adsorbed SF$_4$ on amorphous HfO$_2$ at an OH coverage of 6.7 groups per nm² (adsorbed without dissociation, 0.84/nm²) was studied in r2SCAN+rVV10 (remark: one small patch, and a learned potential made the glass), where its min. d(F–Hf), adsorbate F to surface Hf equals 2.34 Å and its largest change in d(S–F) from the free to the adsorbed molecule equals 0.182 Å.